Pb2ZrTiO6 (R3m) was studied in MACE-MPA-0 (machine-learned potential), where its volume equals 14.1 Å³ per atom. A neutral Bi vacancy in BiAsO4 (I41/a) (24-atom cell) was studied in PBE0 (remark: doubtful: the moment doesn't fit the electron count, so bands are partly filled on this k-mesh), where its computed widest gap near the Fermi level equals 3.725 eV, its computed gap between filled and empty levels equals 0.000 eV, its net spin moment of the cell equals 0.500 μB and its largest spin moment on one atom equals 0.160 μB. Bi2MnAlO6 (R3) was studied in AM05 (remark: doubtful), where its density of states within about 0.4 eV of the Fermi level equals 0.223 states/eV per atom and its spin polarisation near the Fermi level equals 98.22 %. Within DFT-PBEsol, a 2D sheet of SnTiSe₄ is found to have a lattice constant a of 3.580 Å, a lattice constant b of 6.530 Å and a height between the outermost atoms of 3.151 Å. AlGaIn₂As₄ (Pmm2) was studied in DFT-PBE, where its shear modulus (Hill average) equals 30.72 GPa, its Young's modulus (Hill average) equals 77.57 GPa, its Poisson's ratio (Hill average) equals 0.263, its Vickers hardness (empirical estimate) equals 4.638 GPa, its longitudinal speed of sound in a polycrystal equals 4.409 km/s and its transverse speed of sound in a polycrystal equals 2.501 km/s. the (112̄0) CuPt-ordered Ga₀.₅Al₀.₅As surface (R3m) (6.0 Å film) was studied in PBE+D3(BJ), where its ionization energy equals 5.17 eV. A Ga_Si center in Si₂N₂O (Cmc2₁) (1 in 12) was studied in PBE+D3 (remark: doubtful: it includes the strain energy of another functional's geometry), where its substitution energy equals 3.97 eV. the (1 0 1) L10 GaTi surface (9.1 Å film) was studied in DFT-PBEsol, where its computed band gap equals 0.00 eV. The (010) surface of LiC (Immm) (12.0 Å film) was studied in DFT (r2SCAN), where its electron affinity equals 3.39 eV. A neutral V_Ba center in CuBa₂O₂Br (R3̄m) (24-atom cell, from the pure elements) was studied in DFT-PBE (remark: doubtful: it includes the strain energy of another functional's geometry), where its formation energy equals 6.14 eV. A 2D sheet of Sn₂Pb₂Se₃S was studied in DFT-PBEsol (remark: doubtful: the cell and its end members may not have kept one structure), where its energy of mixing from PbSnS2 and PbSnSe2 as such sheets equals 15.12 meV/atom. In experiments on CdTe (F-43m), the electron affinity is 4.28 eV (p-type). the (112̄0) wurtzite CdTe surface (P6₃mc) (11.7 Å film) was studied in PBE0@PBE, where its electron affinity equals 3.48 eV. Cs2HgTeS (Pmc21) was studied in DFT-PBEsol, where its mean distance from Te to its nearest neighbour equals 2.597 Å. Within DFT-PBE, the (101̄1) rhombohedral Ni₃S₂ surface (8.1 Å film) is found to have a surface energy of 0.65 J/m². SnTiSi₂O₈ (Immm) was studied in hybrid DFT (HSE06), where its computed widest gap near the Fermi level equals 3.506 eV and its computed gap between filled and empty levels equals 3.506 eV. A neutral V_O center (site 1 of 6) in ordered Hf₀.₇₅Zr₀.₂₅O₂ (Amm2) (24-atom cell) was studied in mBJ, where its computed widest gap near the Fermi level equals 2.949 eV and its computed gap between filled and empty levels equals 2.265 eV. Within r2SCAN+D3(BJ)-ATM, MoW₂Nb₂S₁₀ (Cm) is found to have a density of states within about 0.4 eV of the Fermi level of 0.332 states/eV per atom. Within DFT (LDA), a Si_Al center (site 2 of 4) in Al₂InN₃ (P3m1) (1 in 12) (remark: doubtful) is found to have a net spin moment of the cell of 0.000 μB and a largest spin moment on one atom of 0.000 μB. the (0 1 0) ordered Sn₀.₅Si₀.₅O₂ surface (Cmmm) (9.7 Å film) was studied in DFT-PBE, where its electron affinity equals 5.44 eV. Within DFT-PBEsol, SnPb₂Se₂S (Fmm2) is found to have a density of 7.455 g/cm³, a mean distance to the nearest neighbour of 2.949 Å and a mean distance from S to its 6 nearest neighbours of 2.972 Å. Within rVV10, the (0 0 1) AlGaInN₃ surface (P2₁) (14.7 Å film) is found to have an electron affinity of 4.74 eV. the (1 0 0) GaMn₂Si surface (Pmn2₁) (3.8 Å film) was studied in DFT-PBE, where its work function equals 4.48 eV. A neutral V_O center (site 3 of 4) in SrBaSb₄O₁₂ (P2/m) (36-atom cell, from the pure elements) was studied in DFT-PBE (remark: doubtful), where its formation energy equals 3.66 eV. the (112̄0) ordered GaAs₀.₅Sb₀.₅ surface (P3m1) (4.2 Å film) was studied in DFT-PBEsol, where its electron affinity equals 3.83 eV.